DFT results

At the DFT-r2SCAN level, hydrogen in an interstitial position paired with an aluminum atom occupying a hafnium lattice site in hafnium zirconate (Pc) (polar orthorhombic phase, Hf and Zr in alternate (001) planes, charge -2, C1 symmetry, local vibrational mode: the 3rd highest of 3) shows a harmonic frequency of 1090 cm^-1, a harmonic vibrational frequency (96-site supercell, single k-point) of 1098 cm^-1, a harmonic wavenumber with deuterium substituted for the hydrogen atom of the defect of 809 cm^-1 and a harmonic vibrational frequency with ¹⁸O substituted for ¹⁶O at an O site 2.28 Å from the defect H atom of 1088 cm^-1.
At the RPBE level, C at the coincidence interface of Rh(111) with cubic (3C) SiC(111) terminated by Si (area per solute 0.75 nm², supercell with 4:3 surface cells, rotation angle 30°, in-plane strains in SiC of 0.7% and 0.7%) (remark: not checked against measurements; an idealized interface, with no sites tried inside the SiC) shows a min E_seg vs. interstitial solute in bulk Rh (E_seg < 0: segregation favored) of -0.36 eV.
According to HSE06-D3(BJ)//r²SCAN+rVV10, the reaction O-H* + MoO2Cl2 → O-MoO2Cl* + HCl at a full inhibitor layer of bis(dimethylamino)dimethylsilane (bound by SiMe2(NMe2)2 + H* → SiC4H12N* + C2H7N; 3.1 per nm²) on OH-terminated amorphous Ta2O5 (4.7 OH nm⁻²) (1.27 nm² surface unit cell) (remark: not checked against measurements; one patch of a glass that a learned potential made; the separated products may be too high; the slab has a lower form) has a reaction energy including product desorption, relative to the separated reactants of 0.23 eV.
At the ωB97M-V//ωB97X-D3(BJ) level, gaseous OsF6 (name: osmium hexafluoride) (remark: not checked against measurements; far from the other functionals) shows a VIE of 12.74 eV and a negative-ion vertical detachment energy of 6.10 eV.
According to LAK + Boltzmann transport with a constant relaxation time, the Ca-Cu compound CaCu5 (P6/mmm) (crystal structure from r2SCAN) (remark: the same calculation in r2SCAN missed its lab check on Hall coefficients for a constant mean free path) has an ordinary Hall coefficient R0 at 295 K in a weak field parallel to a (negative for electron-like carriers) of -0.182 ×10⁻¹⁰ m³/C, a low-field ordinary Hall coefficient RH at 295 K for B ∥ c of -2.36 ×10⁻¹⁰ m³/C and an ordinary Hall coefficient R0 in the weak-field limit at 295 K, averaged over directions (negative for electron-like carriers) of -0.908 ×10⁻¹⁰ m³/C.
According to rev-vdW-DF2, Al-terminated Al3Ta(110) with one Al atom in the surface plane replaced by O (oxygen relaxes away from the ideal site) (remark: this method missed its lab check on pure metals) has a reaction energy for substituting O for Al, consuming H2O(g) and releasing H2(g) and Al(s) of 0.21 eV and an E_segr from a like site at 5.3 Å depth to this site (negative if exothermic) of -1.94 eV.
At the B2GP-PLYP-D3(BJ)//ωB97X-D3(BJ) level, the gas-phase ion-pair formation e⁻ + RuCpEt → RuEt⁺ (rearranged) + Cp⁻ + e⁻ (remark: not checked against measurements) shows a 0 K thermochemical threshold energy of 9.42 eV.
According to r²SCAN+rVV10, HfO2 in the tetragonal P42/nmc structure with Mg replacing 3.12% of the cations, charge-balanced by vacancies on 1.56% of the O sites (εxx = εyy = +3% referred to the polar phase's (111) plane, this phase's own lowest-energy orientation, one SQS realization, Hf31MgO63) (remark: not checked against measurements; the tetragonal cell is distorted, and is tetragonal only on average) has a shortest pseudocubic lattice parameter of 5.087 Å, a bpc (apc ≤ bpc ≤ cpc) of 5.096 Å and a largest pseudocubic lattice parameter of 5.238 Å.